{"formula": "Nb5N6(10-12) slab", "sg": "P6_3/mcm", "case": "slab: large", "xc": "RPBE", "adsorption energy of CO by RPBE [eV]": -0.94}
{"formula": "GaRu3Ge2(010) slab", "sg": "Cmmm", "xc": "RPBE", "adsorption energy of CO by RPBE [eV]": -1.85}
{"formula": "Mg5Rh2Pd", "sg": "P4mm", "case": "(001) surface", "xc": "RPBE", "adsorption energy of CO by RPBE [eV]": -0.53}
{"formula": "IrHf2ScGe2(010) slab", "sg": "Cmcm", "case": "slab: large", "xc": "RPBE", "adsorption energy of CO by RPBE [eV]": -1.00}
{"formula": "ThCu2As2", "sg": "Pnma", "case": "slab: large", "xc": "RPBE", "remark": "−0.61 eV on another face", "adsorption energy of CO by RPBE [eV]": -1.56}
{"formula": "NiZnSb", "sg": "F-43m", "case": "(110) surface", "xc": "RPBE", "adsorption energy of CO by RPBE [eV]": -1.19}
{"formula": "Pd5Bi2Te2", "sg": "P-6m2", "case": "(20-21) surface, slab: large", "xc": "RPBE", "adsorption energy of CO by RPBE [eV]": -1.04}
{"formula": "Hf3GeN(130) slab", "sg": "Cmcm", "xc": "RPBE", "adsorption energy of CO by RPBE [eV]": -1.92}
{"formula": "SnTiRh2(111) slab", "sg": "P4/mmm", "case": "slab: large", "xc": "RPBE", "adsorption energy of CO by RPBE [eV]": -0.89}
{"formula": "CsTi2As2O", "sg": "I4/mcm", "case": "(100) surface, slab: large", "xc": "RPBE", "adsorption energy of CO by RPBE [eV]": -1.13}
{"formula": "Pd5CuLa2S8(001) slab", "sg": "Pmmm", "xc": "RPBE", "remark": "relaxed again to a volume 8% larger than its try's", "adsorption energy of CO by RPBE [eV]": -1.05}
{"formula": "Pd20Mg3Si6(111) slab", "sg": "Fm-3m", "xc": "RPBE", "adsorption energy of CO by RPBE [eV]": -0.96}
{"formula": "Zr3Cu4Te6(001) slab", "sg": "C2/m", "case": "slab: large", "xc": "RPBE", "adsorption energy of CO by RPBE [eV]": -0.01}
{"formula": "CrAlZnS4(110) slab", "sg": "Imma", "case": "slab: large", "xc": "RPBE", "adsorption energy of CO by RPBE [eV]": -0.54}
{"formula": "GaZnNi8Mg18Sb8Te12(001) slab", "sg": "Pm", "xc": "RPBE", "adsorption energy of CO by RPBE [eV]": -1.24}
{"formula": "Mg5Bi7Te16(0001) slab", "sg": "R3m", "xc": "RPBE", "adsorption energy of CO by RPBE [eV]": -0.01}
{"formula": "Ta2SiB2(001) slab", "sg": "Pmmn", "case": "slab: large", "xc": "RPBE", "adsorption energy of CO by RPBE [eV]": -0.44}
{"formula": "WZr3Sc4N8(01-12) slab", "sg": "R-3m", "xc": "RPBE", "adsorption energy of CO by RPBE [eV]": -1.62}
{"formula": "Al3IrTc(001) slab", "sg": "I4mm", "xc": "RPBE", "adsorption energy of CO by RPBE [eV]": -1.37}
{"formula": "Ir2KB2(001) slab", "sg": "I4/mmm", "case": "slab: large", "xc": "RPBE", "adsorption energy of CO by RPBE [eV]": -0.77}
{"formula": "Co3CuGa4", "sg": "Im-3m", "case": "(110) surface", "xc": "RPBE", "adsorption energy of CO by RPBE [eV]": -1.34}
{"formula": "Au2Ir2Cr3(001) slab", "sg": "I4/mmm", "case": "slab: large", "xc": "RPBE", "adsorption energy of CO by RPBE [eV]": -0.18}
{"formula": "Pd2YLaAs2O2", "sg": "P4mm", "case": "slab: large", "xc": "RPBE", "adsorption energy of CO by RPBE [eV]": -0.49}